HSEsol run on Ni₅S₅O₃ in Cm, monoclinic finished: volume = 12.6 Å3/atom
MACE-MPA-0 (machine-learned potential) run on Hf₆CSb in R3̄, rhombohedral finished: volume = 19.8 Å3/atom
DFT-PBEsol run on IrAgCu₂Ga₄ in P3m1, trigonal finished: volume = 15.1 Å3/atom
DFT-r2SCAN run on CrZn₃ in I4/mmm, tetragonal, alternating spin-up and spin-down (110) planes finished: volume = 14.3 Å3/atom